1. orthorhombic HgPd2MgLa in F222: r²SCAN lattice constant a 5.786 Å, lattice constant b 5.775 Å, lattice constant c 12.94 Å, density 8.859 g/cm³, mean distance to the nearest neighbour 2.821 Å, mean distance from La to its 8 nearest neighbours 3.184 Å
2. monoclinic Sn6AuNi in C2/m: r²SCAN density of states within about 0.4 eV of the Fermi level 0.477 states/eV per atom
3. BaCdOSe in P63mc, neutral Cd interstitial, 32-atom cell: PBEsol calculated widest gap near the Fermi level 0.984 eV, calculated gap between filled and empty levels 0.353 eV
4. orthorhombic Ag2BeGeTe4 in Fmm2: PBEsol density of states within about 0.4 eV of the Fermi level 0.337 states/eV per atom
5. tetragonal Lu2MgGe2 in P4/mbm, silicon on the germanium site, 1 of 12 replaced: r2SCAN+SOC density of states within about 0.4 eV of the Fermi level 0.253 states/eV per atom
6. trigonal Pd9Ca2Sb4 in P-3m1, neutral palladium self-interstitial, 45 atoms per supercell, pure elements as reference: HSE06 (remark: doubtful: it includes the strain energy of another functional's geometry) formation energy -0.6 eV
7. triclinic SnGe5 in P1, neutral germanium vacancy (site 9 of 10), 36-atom cell, Ge-rich growth conditions: HSE06 (remark: doubtful: it includes the strain energy of another functional's geometry) formation energy 2.0 eV
8. Cu3P2O8 in R3, Si substituting for P (site 2 of 2), 1 in 4: PBEsol (remark: not the ground state) substitution energy 0.7 eV
9. hexagonal InCu6Ag in P-6m2, neutral copper vacancy (site 2 of 2), 24 atoms per supercell, pure elements as reference: r²SCAN formation energy 0.7 eV
10. NbW2Mo4 in Fmmm, (100) surface, 4.7 Å film: PET-OMat-S (machine-learned potential) surface energy 3.2 J/m²
11. IrPTe in Pbca, As substituting for P, 1 in 8: r²SCAN lattice constant a 6.088 Å, lattice constant b 6.112 Å, lattice constant c 12.33 Å, mean distance from the doped site to its 4 nearest neighbours 2.498 Å, change in volume per atom 0.882 %
12. scheelite-type SrMoO4 in I41/a: SCAN+rVV10 calculated widest gap near the Fermi level 4.087 eV, calculated gap between filled and empty levels 4.087 eV
13. orthorhombic Pt2ScGe in Cmcm: r²SCAN formation energy -1.1 eV per atom
14. orthorhombic IrAsTe in Pca2_1: PBEsol transverse speed of sound in a polycrystal 2.939 km/s, elastic Debye temperature 360.3 K
15. LaNi3Cu2 in P6/mmm, Mn substituting for Cu, 1 in 12: PET-OMat-S (machine-learned potential) substitution energy 0.3 eV
16. Co3NiCu3 in R3m, (11-20) surface, 4.9 Å film: r²SCAN density of states within about 0.2 eV of the Fermi level 0.642 states/eV per atom, largest spin moment on one atom 2.123 μB
17. cubic Pd3CdO4 in Pm-3n, neutral cadmium self-interstitial, 32 atoms per supercell, pure elements as reference: HSE06 (remark: doubtful: it includes the strain energy of another functional's geometry) formation energy 4.6 eV
18. tetragonal InMgCa in I4/mmm: r²SCAN density of states within about 0.4 eV of the Fermi level 0.611 states/eV per atom
19. CaCoMnGe2 in I-4m2: PBEsol density of states within about 0.4 eV of the Fermi level 0.605 states/eV per atom, spin polarisation near the Fermi level -23.18 %, largest spin moment on one atom 2.400 μB
20. Pt3Au in Pmmm, (110) surface, 11.4 Å film: r2SCAN+SOC surface energy 1.5 J/m²
21. Hf2Ta3VC6 in P3m1, Ti substituting for Hf (site 2 of 2), 1 in 8: PBEsol density of states within about 0.4 eV of the Fermi level 0.296 states/eV per atom
22. rhombohedral PdCo4(11-20) slab in R-3m, 8.9 Å thick layer: PBEsol density of states within about 0.2 eV of the Fermi level 1.002 states/eV per atom, spin polarisation near the Fermi level -67.17 %, largest spin moment on one atom 1.955 μB
23. orthorhombic PdK2S2 in Cmc2_1, neutral sulfur vacancy (site 1 of 2), 30 atoms per supercell: DD-RSH-CAM calculated widest gap near the Fermi level 1.667 eV, calculated gap between filled and empty levels 1.667 eV
24. trigonal ZnCu8La3 in P3m1, neutral zinc-on-copper antisite defect (next to 6 Cu, 5 La and 1 Zn), 36 atoms per supercell, pure elements as reference: r2SCAN+SOC (remark: doubtful: it includes the strain energy of another functional's geometry) formation energy -0.4 eV